A (101) film of Ag6Al (about 9 Å thick ({771} on the underlying cubic axes), with Cu for the outermost Ag) was studied in r²SCAN (remark: doubtful), where its density of states within about 0.2 eV of the Fermi level equals 0.285 states/eV per atom. ZnSiO3 (Ibam) was studied in DSH, where its calculated widest gap near the Fermi level equals 8.004 eV and its calculated gap between filled and empty levels equals 8.004 eV. A neutral Ir vacancy in V6IrAl (Pm-3) (32-atom cell) was studied in r²SCAN, where its mean outward shift of the defect site's first shell of neighbours equals 0.004 Å and its largest shift of a host atom equals 0.027 Å. A neutral Zr interstitial in Zr5Ge2Sb (Fmmm) (32-atom cell) was studied in r²SCAN, where its largest shift of a host atom equals 0.487 Å.